Calculated properties

| crystal | space group | case | theory | remark | result |
|---|---|---|---|---|---|
| Cu$_{2}$O(100) with a bridging OH density of 5.6 nm⁻², as a model of the native oxide on Cu | - | reaction O-H* + Hf(MeCp)2Me(OMe) → O-Hf(MeCp)2(OMe)* + CH4 (Hf(MeCp)2Me(OMe) = methoxo(methyl)bis(methylcyclopentadienyl)hafnium), 1.43 nm² cell, gas at 10 Pa | transition-state theory on rev-vdW-DF2//r2SCAN+rVV10 | this method missed its lab check on sticking probabilities; with estimated vibrations | log10 of the rate constant of the reaction from the adsorbed state in s⁻¹ (250 °C) 3.5 |
| OSG (SiCOH) with one methyl group per three Si atoms (modeled as Si$_{30}$C$_{10}$O$_{55}$H$_{30}$) | - | one NO molecule, at one cell's lowest site, centred 2.87 Å from the nearest atom of the undisturbed glass, closest contact O to H 2.79 Å | PBE0-D3(BJ) on r2SCAN+rVV10 geometries | not checked against measurements; the glass is a bond-switching model; the search can miss sites where the gas takes an electron or reacts | solution energy (from the free gas, negative if bound) -0.25 eV |
| NiSi | Pnma | randomly placed interstitial C atoms, 3.1 per 100 lattice sites, begun on the site that a DFT search chose | r2SCAN on PBEsol geometries | the interstitials may not be on their most stable site | rough share of the projected density of states at the Fermi level (on Ni) 81 %; rough share of the projected density of states at the Fermi level (on Si) 17 %; rough share of the projected density of states at the Fermi level (on C) 2 % |
| 4H-polytype SiC(11-20) otherwise covered by H | - | reaction SiHCl3(g) → SiHCl2* + Cl* (dissociative adsorption; SiHCl2 goes to the C atom and Cl to the Si atom) at two bonded surface atoms (bare Si and bare C), 1.07 nm² cell | r2SCAN+rVV10 | - | Si-C distance at the transition state (a bond that the reaction forms) 2.85 Å; Cl-Si distance at the transition state (a bond that the reaction forms) 2.39 Å; Si-Cl distance at the transition state (a bond that the reaction breaks) 2.19 Å; lower bound on the transition state's imaginary frequency 76 cm-1 |